Simulation summary

amorphous InGaZnO4 with a low mass density of 5.24 g cm⁻³, O atom (bonded to 1 In and 3 Zn; 3.10 Å from the defect) at interstitial H (charge -1; as H on metal; nearest metals Zn at 1.6 Å, Zn at 1.7 Å, In at 3.3 Å, Zn at 3.4 Å and Zn at 3.4 Å) by HSE06 on r2SCAN geometries (remark: such values missed their lab check; a learned potential made the glass; usually not the lowest form at this charge) → ¹⁷O quadrupole coupling constant (C_Q) 3.10 MHz